CaMg2Sb2 [P-3m1], -1% uniaxial strain along [11-20] | GW (G0W0@LDA) | calculated minimum direct band gap 2.019 eV
In2PAs [I-42d] | GGA-PBEsol (remark: doubtful: the gap is so narrow that the bands may be crossed or inverted) | calculated minimum direct band gap 0.100 eV